Calculated properties

Formula	Symmetry	System	Theory	Lattice parameter a [Å]	Cell length c [Å]	Average of the 6 shortest interatomic distances from the doping site [Å]	Change in average atomic volume [%]
KCsHI	P4mm	Te_I defect, 1 out of 8	DFT-LDA	4.556	7.469	3.397	-0.156